DFT-HSE06 run on zinc-blende GaP (F-43m), Cd on Ga's site next to Cd on Ga's site, in its lowest form at each charge (remark: the pair may not be bound; not checked against measurements) finished: formation energy relative to the unstrained crystal at -1.5% hydrostatic volume strain, charge -2, Fermi energy at the valence band edge = 155 meV, formation energy relative to the unstrained crystal at +1.5% hydrostatic volume strain, charge -2, Fermi energy at the valence band edge = -153 meV, formation energy relative to the unstrained crystal at -2% biaxial strain in the (001) plane, most stable orientation, defect charge -2, Fermi energy at the valence band edge = 37 meV, formation energy relative to the unstrained crystal at +2% biaxial strain in the (001) plane, most stable orientation, defect charge -2, Fermi energy at the valence band edge = -531 meV, formation energy at -1% strain under [110] uniaxial stress relative to the unstrained crystal, charge state -2, energetically most favourable orientation, Fermi level at the valence band maximum = -74 meV, formation energy at +1% strain under [110] uniaxial stress relative to the unstrained crystal, charge state -2, energetically most favourable orientation, Fermi level at the valence band maximum = -129 meV
DFT-HSE06 run on sapphire (Al2O3), carbon at the oxygen position paired with lanthanum at the aluminum position, most favourable atomic arrangement for each defect charge (remark: not checked against measurements) finished: ΔEf (q = 0) at a hydrostatic volume change ΔV/V0 = -1.5% = 541 meV, ΔEf (q = 0) at a hydrostatic volume change ΔV/V0 = +1.5% = -533 meV, formation energy at -2% (001) biaxial strain relative to the unstrained crystal, q = 0 = 1224 meV, formation energy at +2% (001) biaxial strain relative to the unstrained crystal, q = 0 = -1152 meV, formation energy at -1% strain under [100] uniaxial stress relative to the unstrained crystal, charge state 0, energetically most favourable orientation = 96 meV, formation energy at +1% strain under [100] uniaxial stress relative to the unstrained crystal, charge state 0, energetically most favourable orientation = -319 meV
DFT-HSE06 run on 4H-SiC, nitrogen at the carbon position paired with interstitial nitrogen, most favourable atomic arrangement for each defect charge (remark: the pair may not be bound; not checked against measurements) finished: formation energy relative to the unstrained crystal at -1.5% hydrostatic volume strain, charge +2, Fermi energy at the valence band edge = 166 meV, formation energy relative to the unstrained crystal at +1.5% hydrostatic volume strain, charge +2, Fermi energy at the valence band edge = -159 meV, formation energy at -2% (001) biaxial strain relative to the unstrained crystal, charge state +2, Fermi level at the valence band maximum = 524 meV, formation energy at +2% (001) biaxial strain relative to the unstrained crystal, charge state +2, Fermi level at the valence band maximum = -231 meV, formation energy at -1% strain under [100] uniaxial stress relative to the unstrained crystal, charge state +2, energetically most favourable orientation, Fermi level at the valence band maximum = 131 meV, formation energy at +1% strain under [100] uniaxial stress relative to the unstrained crystal, charge state +2, energetically most favourable orientation, Fermi level at the valence band maximum = -76 meV
DFT-HSE06 run on monoclinic HfO2 (P21/c), Lu on Hf's site next to interstitial Li, in its lowest form at each charge (remark: the supercell may bias an open shell's anisotropy; not checked against measurements) finished: formation energy relative to the unstrained crystal at -1.5% hydrostatic volume strain, charge +1, Fermi energy at the valence band edge = 147 meV, formation energy at -2% (001) biaxial strain relative to the unstrained crystal, charge state +1, Fermi level at the valence band maximum = 254 meV, formation energy at +2% (001) biaxial strain relative to the unstrained crystal, charge state +1, Fermi level at the valence band maximum = -336 meV, change in defect formation energy at +1% strain under uniaxial stress along [100], charge state +1, Fermi level at the VBM = -72 meV
DFT-HSE06 run on HfZrO4 (Pc, monoclinic), carbon at the oxygen position paired with strontium at the hafnium position, ordered alloy, lowest-energy configuration for each charge state (remark: not checked against measurements) finished: formation energy relative to the unstrained crystal at -1.5% hydrostatic volume strain, charge -2, Fermi energy at the valence band edge = 373 meV, formation energy relative to the unstrained crystal at +1.5% hydrostatic volume strain, charge -2, Fermi energy at the valence band edge = -354 meV, formation energy at -2% (001) biaxial strain relative to the unstrained crystal, charge state -2, Fermi level at the valence band maximum = 402 meV, formation energy at +2% (001) biaxial strain relative to the unstrained crystal, charge state -2, Fermi level at the valence band maximum = -388 meV, change in defect formation energy at -1% strain under uniaxial stress along [100], charge state -2, Fermi level at the VBM = 70 meV, change in defect formation energy at +1% strain under uniaxial stress along [100], charge state -2, Fermi level at the VBM = -68 meV
DFT-HSE06 run on α-quartz SiO2 (P3221), C on Si's site next to interstitial K, in its lowest form at each charge (remark: depends on the cell's size; not checked against measurements) finished: formation energy relative to the unstrained crystal at -1.5% hydrostatic volume strain, charge +1, Fermi energy at the valence band edge = -46 meV, formation energy relative to the unstrained crystal at +1.5% hydrostatic volume strain, charge +1, Fermi energy at the valence band edge = 71 meV, formation energy at -2% (001) biaxial strain relative to the unstrained crystal, charge state +1, Fermi level at the valence band maximum = -9 meV, formation energy at -1% strain under [100] uniaxial stress relative to the unstrained crystal, charge state +1, energetically most favourable orientation, Fermi level at the valence band maximum = -46 meV, formation energy at +1% strain under [100] uniaxial stress relative to the unstrained crystal, charge state +1, energetically most favourable orientation, Fermi level at the valence band maximum = 1 meV
DFT-HSE06 run on cubic Sc2O3, nitrogen at the oxygen position paired with the scandium vacancy, most favourable atomic arrangement for each defect charge (remark: not checked against measurements) finished: formation energy relative to the unstrained crystal at -1.5% hydrostatic volume strain, charge +2, Fermi energy at the valence band edge = 68 meV, formation energy relative to the unstrained crystal at +1.5% hydrostatic volume strain, charge +2, Fermi energy at the valence band edge = -87 meV, formation energy relative to the unstrained crystal at -2% biaxial strain in the (001) plane, most stable orientation, defect charge +2, Fermi energy at the valence band edge = 144 meV, formation energy relative to the unstrained crystal at +2% biaxial strain in the (001) plane, most stable orientation, defect charge +2, Fermi energy at the valence band edge = -35 meV, formation energy at -1% strain under [110] uniaxial stress relative to the unstrained crystal, charge state +2, energetically most favourable orientation, Fermi level at the valence band maximum = 8 meV, formation energy at +1% strain under [110] uniaxial stress relative to the unstrained crystal, charge state +2, energetically most favourable orientation, Fermi level at the valence band maximum = -21 meV
DFT-HSE06 run on hafnon (HfSiO4), boron at the silicon position paired with yttrium at the hafnium position, most favourable atomic arrangement for each defect charge (remark: the supercell may bias an open shell's anisotropy; not checked against measurements) finished: formation energy relative to the unstrained crystal at -1.5% hydrostatic volume strain, charge -1, Fermi energy at the valence band edge = 53 meV, formation energy at -2% (001) biaxial strain relative to the unstrained crystal, charge state -1, Fermi level at the valence band maximum = 66 meV, formation energy at -1% strain under [100] uniaxial stress relative to the unstrained crystal, charge state -1, energetically most favourable orientation, Fermi level at the valence band maximum = 14 meV
DFT-HSE06 run on β-Ga2O3 (C2/m), Mg on Ga's site next to S on O's site, in its lowest form at each charge (remark: the pair may not be bound; not checked against measurements) finished: formation energy relative to the unstrained crystal at -1.5% hydrostatic volume strain, charge -1, Fermi energy at the valence band edge = 236 meV, formation energy relative to the unstrained crystal at +1.5% hydrostatic volume strain, charge -1, Fermi energy at the valence band edge = -231 meV, formation energy at -2% (001) biaxial strain relative to the unstrained crystal, charge state -1, Fermi level at the valence band maximum = 283 meV, formation energy at +2% (001) biaxial strain relative to the unstrained crystal, charge state -1, Fermi level at the valence band maximum = -393 meV, change in defect formation energy at -1% strain under uniaxial stress along [100], charge state -1, Fermi level at the VBM = 10 meV, change in defect formation energy at +1% strain under uniaxial stress along [100], charge state -1, Fermi level at the VBM = -12 meV
DFT-HSE06 run on Ge, sulfur on a lattice site paired with interstitial oxygen, most favourable atomic arrangement for each defect charge finished: formation energy relative to the unstrained crystal at -1.5% hydrostatic volume strain, charge +2, Fermi energy at the valence band edge = 110 meV, formation energy relative to the unstrained crystal at +1.5% hydrostatic volume strain, charge +2, Fermi energy at the valence band edge = -109 meV, formation energy relative to the unstrained crystal at -2% biaxial strain in the (001) plane, most stable orientation, defect charge +2, Fermi energy at the valence band edge = 369 meV, formation energy at -1% strain under [110] uniaxial stress relative to the unstrained crystal, charge state +2, energetically most favourable orientation, Fermi level at the valence band maximum = 139 meV, formation energy at +1% strain under [110] uniaxial stress relative to the unstrained crystal, charge state +2, energetically most favourable orientation, Fermi level at the valence band maximum = -2 meV
DFT-HSE06 run on sphalerite (ZnS), silver at the zinc position paired with aluminum at the zinc position, most favourable atomic arrangement for each defect charge (remark: not checked against measurements) finished: ΔEf (q = 0) at a hydrostatic volume change ΔV/V0 = -1.5% = 51 meV, ΔEf (q = 0) at a hydrostatic volume change ΔV/V0 = +1.5% = -50 meV, formation energy relative to the unstrained crystal at -2% biaxial strain in the (001) plane, most stable orientation, defect charge 0 = 45 meV, formation energy relative to the unstrained crystal at +2% biaxial strain in the (001) plane, most stable orientation, defect charge 0 = -69 meV, formation energy at -1% strain under [110] uniaxial stress relative to the unstrained crystal, charge state 0, energetically most favourable orientation = 11 meV, formation energy at +1% strain under [110] uniaxial stress relative to the unstrained crystal, charge state 0, energetically most favourable orientation = -18 meV
DFT-HSE06 run on CaF2 (Fm-3m), La on Ca's site next to La on Ca's site, in its lowest form at each charge (remark: the spin is unsure; the supercell may bias an open shell's anisotropy; not checked against measurements) finished: ΔEf (q = 0) at a hydrostatic volume change ΔV/V0 = -1.5% = 187 meV, ΔEf (q = 0) at a hydrostatic volume change ΔV/V0 = +1.5% = -178 meV, formation energy relative to the unstrained crystal at -2% biaxial strain in the (001) plane, most stable orientation, defect charge 0 = 207 meV, formation energy relative to the unstrained crystal at +2% biaxial strain in the (001) plane, most stable orientation, defect charge 0 = -426 meV, formation energy at -1% strain under [110] uniaxial stress relative to the unstrained crystal, charge state 0, energetically most favourable orientation = -4 meV, formation energy at +1% strain under [110] uniaxial stress relative to the unstrained crystal, charge state 0, energetically most favourable orientation = -56 meV
DFT-HSE06 run on zinc-blende InP (F-43m), Be on In's site next to P on In's site, in its lowest form at each charge finished: ΔEf (q = 0) at a hydrostatic volume change ΔV/V0 = -1.5% = -245 meV, ΔEf (q = 0) at a hydrostatic volume change ΔV/V0 = +1.5% = 229 meV, formation energy relative to the unstrained crystal at -2% biaxial strain in the (001) plane, most stable orientation, defect charge 0 = -325 meV, formation energy relative to the unstrained crystal at +2% biaxial strain in the (001) plane, most stable orientation, defect charge 0 = 262 meV, formation energy at -1% strain under [110] uniaxial stress relative to the unstrained crystal, charge state 0, energetically most favourable orientation = -107 meV, formation energy at +1% strain under [110] uniaxial stress relative to the unstrained crystal, charge state 0, energetically most favourable orientation = 30 meV
DFT-HSE06 run on ZnO, copper at the zinc position paired with nitrogen at the oxygen position, most favourable atomic arrangement for each defect charge (remark: not checked against measurements) finished: formation energy relative to the unstrained crystal at -1.5% hydrostatic volume strain, charge +2, Fermi energy at the valence band edge = 247 meV, formation energy relative to the unstrained crystal at +1.5% hydrostatic volume strain, charge +2, Fermi energy at the valence band edge = -255 meV, formation energy at -2% (001) biaxial strain relative to the unstrained crystal, charge state +2, Fermi level at the valence band maximum = 557 meV, formation energy at +2% (001) biaxial strain relative to the unstrained crystal, charge state +2, Fermi level at the valence band maximum = -632 meV, formation energy at -1% strain under [100] uniaxial stress relative to the unstrained crystal, charge state +2, energetically most favourable orientation, Fermi level at the valence band maximum = 102 meV, formation energy at +1% strain under [100] uniaxial stress relative to the unstrained crystal, charge state +2, energetically most favourable orientation, Fermi level at the valence band maximum = -63 meV
DFT-HSE06 run on m-ZrO2, tantalum at the zirconium position paired with interstitial hydrogen, most favourable atomic arrangement for each defect charge (remark: the supercell may bias an open shell's anisotropy; not checked against measurements) finished: formation energy relative to the unstrained crystal at -1.5% hydrostatic volume strain, charge -1, Fermi energy at the valence band edge = 6 meV, formation energy relative to the unstrained crystal at +1.5% hydrostatic volume strain, charge -1, Fermi energy at the valence band edge = 20 meV, formation energy at -2% (001) biaxial strain relative to the unstrained crystal, charge state -1, Fermi level at the valence band maximum = 242 meV, formation energy at +2% (001) biaxial strain relative to the unstrained crystal, charge state -1, Fermi level at the valence band maximum = -161 meV, change in defect formation energy at -1% strain under uniaxial stress along [100], charge state -1, Fermi level at the VBM = 51 meV, change in defect formation energy at +1% strain under uniaxial stress along [100], charge state -1, Fermi level at the VBM = -53 meV
DFT-HSE06 run on AlN, calcium at the aluminum position paired with interstitial hydrogen, most favourable atomic arrangement for each defect charge (remark: not checked against measurements) finished: formation energy relative to the unstrained crystal at -1.5% hydrostatic volume strain, charge +1, Fermi energy at the valence band edge = 278 meV, formation energy relative to the unstrained crystal at +1.5% hydrostatic volume strain, charge +1, Fermi energy at the valence band edge = -273 meV, formation energy at -2% (001) biaxial strain relative to the unstrained crystal, charge state +1, Fermi level at the valence band maximum = 406 meV, formation energy at +2% (001) biaxial strain relative to the unstrained crystal, charge state +1, Fermi level at the valence band maximum = -431 meV, formation energy at -1% strain under [100] uniaxial stress relative to the unstrained crystal, charge state +1, energetically most favourable orientation, Fermi level at the valence band maximum = 66 meV, formation energy at +1% strain under [100] uniaxial stress relative to the unstrained crystal, charge state +1, energetically most favourable orientation, Fermi level at the valence band maximum = -76 meV
DFT-HSE06 run on diamond cubic Si (Fd-3m), Ga on Si's site next to Se on Si's site, in its lowest form at each charge finished: formation energy relative to the unstrained crystal at -1.5% hydrostatic volume strain, charge +1, Fermi energy at the valence band edge = 76 meV, formation energy relative to the unstrained crystal at +1.5% hydrostatic volume strain, charge +1, Fermi energy at the valence band edge = -76 meV, formation energy relative to the unstrained crystal at -2% biaxial strain in the (001) plane, most stable orientation, defect charge +1, Fermi energy at the valence band edge = 211 meV, formation energy relative to the unstrained crystal at +2% biaxial strain in the (001) plane, most stable orientation, defect charge +1, Fermi energy at the valence band edge = 30 meV, formation energy at -1% strain under [110] uniaxial stress relative to the unstrained crystal, charge state +1, energetically most favourable orientation, Fermi level at the valence band maximum = 102 meV, formation energy at +1% strain under [110] uniaxial stress relative to the unstrained crystal, charge state +1, energetically most favourable orientation, Fermi level at the valence band maximum = 9 meV
DFT-PBEsol run on Nb (Im-3m), Be on Nb's site (remark: this method makes the host too soft in shear; a doubtful electronic state; this method missed its lab check) finished: ΔEf at a hydrostatic volume change ΔV/V0 = -1.5% = -125 meV, ΔEf at a hydrostatic volume change ΔV/V0 = +1.5% = 116 meV, change in defect formation energy at -2% biaxial strain in the (110) plane = -116 meV, change in defect formation energy at +2% biaxial strain in the (110) plane = 62 meV, ΔE^f (σ ∥ [100], ε = -1%) = -31 meV, ΔE^f (σ ∥ [100], ε = +1%) = 18 meV
DFT-HSE06 run on BN (F-43m), Mg on B's site next to a vacancy of N, in its lowest form at each charge (remark: not checked against measurements) finished: ΔEf (q = 0) at a hydrostatic volume change ΔV/V0 = -1.5% = 217 meV, ΔEf (q = 0) at a hydrostatic volume change ΔV/V0 = +1.5% = -222 meV, formation energy relative to the unstrained crystal at -2% biaxial strain in the (001) plane, most stable orientation, defect charge 0 = 395 meV, formation energy relative to the unstrained crystal at +2% biaxial strain in the (001) plane, most stable orientation, defect charge 0 = -508 meV, formation energy at -1% strain under [110] uniaxial stress relative to the unstrained crystal, charge state 0, energetically most favourable orientation = 98 meV, formation energy at +1% strain under [110] uniaxial stress relative to the unstrained crystal, charge state 0, energetically most favourable orientation = -140 meV
DFT-HSE06 run on GaAs, gallium-on-arsenic antisite defect paired with sulfur at the arsenic position, most favourable atomic arrangement for each defect charge finished: formation energy relative to the unstrained crystal at -1.5% hydrostatic volume strain, charge -1, Fermi energy at the valence band edge = 18 meV, formation energy relative to the unstrained crystal at +1.5% hydrostatic volume strain, charge -1, Fermi energy at the valence band edge = -22 meV, formation energy relative to the unstrained crystal at -2% biaxial strain in the (001) plane, most stable orientation, defect charge -1, Fermi energy at the valence band edge = -84 meV, formation energy relative to the unstrained crystal at +2% biaxial strain in the (001) plane, most stable orientation, defect charge -1, Fermi energy at the valence band edge = -193 meV, formation energy at -1% strain under [110] uniaxial stress relative to the unstrained crystal, charge state -1, energetically most favourable orientation, Fermi level at the valence band maximum = -60 meV, formation energy at +1% strain under [110] uniaxial stress relative to the unstrained crystal, charge state -1, energetically most favourable orientation, Fermi level at the valence band maximum = -49 meV
DFT-HSE06 run on CdTe, titanium at the cadmium position, most favourable atomic arrangement for each defect charge (remark: not checked against measurements) finished: ΔEf (q = 0) at a hydrostatic volume change ΔV/V0 = -1.5% = -5 meV, ΔEf (q = 0) at a hydrostatic volume change ΔV/V0 = +1.5% = 4 meV, formation energy relative to the unstrained crystal at -2% biaxial strain in the (001) plane, most stable orientation, defect charge 0 = -8 meV, formation energy relative to the unstrained crystal at +2% biaxial strain in the (001) plane, most stable orientation, defect charge 0 = 1 meV, formation energy at -1% strain under [110] uniaxial stress relative to the unstrained crystal, charge state 0, energetically most favourable orientation = -2 meV, formation energy at +1% strain under [110] uniaxial stress relative to the unstrained crystal, charge state 0, energetically most favourable orientation = 1 meV
DFT-HSE06 run on MgO, boron at the magnesium position paired with sodium at the magnesium position, most favourable atomic arrangement for each defect charge (remark: the supercell may bias an open shell's anisotropy; not checked against measurements) finished: formation energy relative to the unstrained crystal at -1.5% hydrostatic volume strain, charge -1, Fermi energy at the valence band edge = 107 meV, formation energy relative to the unstrained crystal at +1.5% hydrostatic volume strain, charge -1, Fermi energy at the valence band edge = -113 meV, formation energy relative to the unstrained crystal at -2% biaxial strain in the (001) plane, most stable orientation, defect charge -1, Fermi energy at the valence band edge = 110 meV, formation energy at -1% strain under [110] uniaxial stress relative to the unstrained crystal, charge state -1, energetically most favourable orientation, Fermi level at the valence band maximum = -35 meV, formation energy at +1% strain under [110] uniaxial stress relative to the unstrained crystal, charge state -1, energetically most favourable orientation, Fermi level at the valence band maximum = -137 meV
DFT-HSE06 run on cubic Y2O3 (Ia-3, cubic), titanium at the yttrium position, most favourable atomic arrangement for each defect charge (remark: not checked against measurements) finished: formation energy relative to the unstrained crystal at -1.5% hydrostatic volume strain, charge +1, Fermi energy at the valence band edge = -216 meV, formation energy relative to the unstrained crystal at +1.5% hydrostatic volume strain, charge +1, Fermi energy at the valence band edge = 206 meV, formation energy relative to the unstrained crystal at -2% biaxial strain in the (001) plane, most stable orientation, defect charge +1, Fermi energy at the valence band edge = -259 meV, formation energy relative to the unstrained crystal at +2% biaxial strain in the (001) plane, most stable orientation, defect charge +1, Fermi energy at the valence band edge = 338 meV, formation energy at -1% strain under [110] uniaxial stress relative to the unstrained crystal, charge state +1, energetically most favourable orientation, Fermi level at the valence band maximum = -69 meV, formation energy at +1% strain under [110] uniaxial stress relative to the unstrained crystal, charge state +1, energetically most favourable orientation, Fermi level at the valence band maximum = 49 meV
DFT-HSE06 run on zinc-blende SiGe (F-43m), Nb on Si's site, an ordered alloy, in its lowest form at each charge (remark: not checked against measurements) finished: ΔEf (q = 0) at a hydrostatic volume change ΔV/V0 = -1.5% = 88 meV, ΔEf (q = 0) at a hydrostatic volume change ΔV/V0 = +1.5% = -86 meV, formation energy relative to the unstrained crystal at -2% biaxial strain in the (001) plane, most stable orientation, defect charge 0 = 53 meV, formation energy relative to the unstrained crystal at +2% biaxial strain in the (001) plane, most stable orientation, defect charge 0 = -208 meV, formation energy at -1% strain under [110] uniaxial stress relative to the unstrained crystal, charge state 0, energetically most favourable orientation = 13 meV, formation energy at +1% strain under [110] uniaxial stress relative to the unstrained crystal, charge state 0, energetically most favourable orientation = -48 meV